Calculations on a (100) slab of tetragonal CaPt2GeSi (space group P4/nmm) (6.4 Å slab) with vdW-DF3-opt2 yield an electronic density of states near the Fermi level (within about 0.2 eV) of 0.575 states/eV per atom.

With optPBE-vdW, we obtain for Cr_Al in hexagonal AlB2 (space group P6/mmm) (Cr doping level: 4.17%) an electronic density of states near the Fermi level (within about 0.4 eV) of 0.142 states/eV per atom.